First-principles data

With transition-state theory on ωB97M-V//r2SCAN+rVV10, we obtain for the reaction Si-H* + HfCl4 → Si-HfCl3* + HCl (ligand exchange on a hydrogen-ended surface) on H-terminated Si(100)-(2×1) with one H per dimer atom (1.18 nm² cell) (remark: not checked against measurements; the products lie above the transition state) a log10[k(300 °C)/s⁻¹], starting from the adsorbed state of -2.8 and a log10[k(400 °C)/s⁻¹], starting from the adsorbed state of -0.4. With transition-state theory on RPBE//r2SCAN+rVV10, we obtain for the reaction Sn-O-H* + Hf(NMe2)4 → Sn-O-Hf(NMe2)3* + HNMe2 (next cycle's ligand exchange; following O-H* + SnCl4 → O-SnCl3* + HCl and then O-SnCl3* + H2O → O-SnCl2(OH)* + HCl and then O-SnCl2(OH)* + H2O → O-SnCl(OH)2* + HCl and then O-SnCl(OH)2* + H2O → O-Sn(OH)3* + HCl; the grafted Sn is bonded to one O and one OH of the surface) on α-cristobalite SiO2(101) with 4.9 single silanols per nm² (1.63 nm² cell) (remark: r2SCAN+rVV10 missed its lab check on barriers; a lower path may exist; other bonds change too; the products lie above the transition state) a log10[k(100 °C)/s⁻¹], starting from the adsorbed state of 11.2, a log10[k(200 °C)/s⁻¹], starting from the adsorbed state of 11.6, a log10[k(300 °C)/s⁻¹], starting from the adsorbed state of 11.8 and a log10[k(400 °C)/s⁻¹], starting from the adsorbed state of 11.9. With transition-state theory on HSE06-D3(BJ)//r2SCAN+rVV10, we obtain for the reaction GaCl3(g) → GaCl2* + Cl* (dissociative adsorption; GaCl2 goes to the N rest atom and Cl to the Ga adatom) at an adatom and the nearest rest atom (bare Ga and bare N) on clean GaN(000-1)-2×2 with Ga adatoms (1.05 nm² cell) (remark: r2SCAN+rVV10 missed its lab check on barriers) a log10[k(700 °C)/s⁻¹], starting from the adsorbed state of 11.0, a log10[k(900 °C)/s⁻¹], starting from the adsorbed state of 11.4 and a log10[k(1100 °C)/s⁻¹], starting from the adsorbed state of 11.6. Calculations on the etch step (*Ge)2GeF2 → the surface without it + GeF2(g) (GeF2 leaving; once the site has reacted with 1 F2) on (100)-(2×1) Si₀.₅Ge₀.₅ with one F on each dimer atom (1.22 nm² cell) with transition-state theory on HSE06-D3(BJ)//r2SCAN+rVV10 (remark: r2SCAN+rVV10 missed its lab check on barriers; one random arrangement of the alloy; the products lie above the transition state) yield a log10 of the first-order rate constant k (s⁻¹) for crossing the barrier at 25 °C of -11.7, a log10 of the first-order rate constant k (s⁻¹) for crossing the barrier at 250 °C of -0.5 and a log10 of the first-order rate constant k (s⁻¹) for crossing the barrier at 600 °C of 5.4. Calculations on the reaction O-H* + Hf(NMe2)4 → O-Hf(NMe2)3* + HNMe2 (first ligand exchange) on hydroxylated ZnO (wurtzite) (0001), 5.6 bridging OH/nm^2 (1.08 nm² cell) with transition-state theory on r2SCAN+rVV10 (remark: this method missed its lab check on barriers; the polar slab has an unscreened field) yield a log10[k(100 °C)/s⁻¹], starting from the adsorbed state of 11.3, a log10[k(200 °C)/s⁻¹], starting from the adsorbed state of 11.6, a log10[k(300 °C)/s⁻¹], starting from the adsorbed state of 11.8 and a log10[k(400 °C)/s⁻¹], starting from the adsorbed state of 11.9. Calculations on the reaction N-H* + SiH3(NMe2) → N-SiH3* + HNMe2 (first ligand exchange) on (0001) face of β-Si₃N₄ bearing 6.0 NH₂ and 6.0 NH per 100 Å² (1.50 nm² cell) with transition-state theory on HSE06-D3(BJ)//r2SCAN+rVV10 with a CCSD(T) cluster correction (remark: r2SCAN+rVV10 missed its lab check on barriers) yield a base-10 log of the elementary-step rate constant, in s⁻¹, from the adsorbed initial state at 300 °C of 1.6 and a base-10 log of the elementary-step rate constant, in s⁻¹, from the adsorbed initial state at 400 °C of 3.1. Calculations on the reaction O-H* + O-Zr(C5H5)(NMe2)2* → (O)2Zr(C5H5)(NMe2)* + HNMe2 (later ligand exchange; following O-H* + ZrCp(NMe2)3 → O-Zr(C5H5)(NMe2)2* + HNMe2; the grafted Zr is bonded to two O of the surface) on hydroxylated monoclinic ZrO2(-111), with 4.5 bridging OH per nm² (1.33 nm² cell) with transition-state theory on RPBE//r2SCAN+rVV10 (remark: r2SCAN+rVV10 missed its lab check on barriers; a higher saddle may lie on the way; may be largely strain) yield a base-10 logarithm of the barrier-crossing rate constant in s⁻¹ at 100 °C of 10.5, a base-10 logarithm of the barrier-crossing rate constant in s⁻¹ at 200 °C of 11.1, a base-10 logarithm of the barrier-crossing rate constant in s⁻¹ at 300 °C of 11.4 and a base-10 logarithm of the barrier-crossing rate constant in s⁻¹ at 400 °C of 11.7. With transition-state theory on rev-vdW-DF2//r2SCAN+rVV10, we obtain for the reaction O-H* + Si2Cl6 → O-Si(SiCl3)Cl2* + HCl (first ligand exchange; SiCl3 = trichlorosilyl) on hydroxylated monoclinic-phase HfO₂ (1̄11), OH site density 2.3 per nm² terminal plus 2.3 per nm² bridging (1.31 nm² cell) (remark: r2SCAN+rVV10 missed its lab check on barriers; a higher saddle may lie on the way; the saddle may be that of another motion) a log10 of the rate coefficient in s⁻¹ for the barrier crossing out of an intermediate at 100 °C of 4.3, a log10 of the rate coefficient in s⁻¹ for the barrier crossing out of an intermediate at 200 °C of 6.2, a log10 of the rate coefficient in s⁻¹ for the barrier crossing out of an intermediate at 300 °C of 7.5 and a log10 of the rate coefficient in s⁻¹ for the barrier crossing out of an intermediate at 400 °C of 8.3. Calculations on the reaction CH3* + H* → CH4(g) (recombinative desorption) at two bonded surface atoms (Ga-CH3 and As-H) on otherwise clean GaAs(110) (1.35 nm² cell) with transition-state theory on RPBE//r2SCAN+rVV10 (remark: r2SCAN+rVV10 missed its lab check on barriers; a higher saddle may lie on the way) yield a base-10 logarithm of the barrier-crossing rate constant in s⁻¹ at 400 °C of 2.4, a base-10 logarithm of the barrier-crossing rate constant in s⁻¹ at 550 °C of 4.3 and a base-10 logarithm of the barrier-crossing rate constant in s⁻¹ at 700 °C of 5.7. With transition-state theory on RPBE//r2SCAN+rVV10, we obtain for the etch step *MoOCl2 + *Cl → MoOCl3(g) (the Mo is an adatom, and takes Cl from the terrace) on Mo(110) whose terrace holds 3.6 Cl atoms per nm² (1.12 nm² cell) (remark: not checked against measurements; a higher saddle may lie on the way; the products lie above the transition state; the saddle may be that of another motion) a log10 of the first-order rate constant k (s⁻¹) for crossing the barrier at 25 °C of -2.6, a log10 of the first-order rate constant k (s⁻¹) for crossing the barrier at 250 °C of 3.7 and a log10 of the first-order rate constant k (s⁻¹) for crossing the barrier at 600 °C of 7.1.